First-principles data

BaCuZn2 (Cmcm); AM05; formation energy from the elements: -0.13 eV/atom
orthorhombic Ba$_3$SSi (Imma, orthorhombic); DFT-PBEsol; Θ$_D$ (elastic): 156.8 K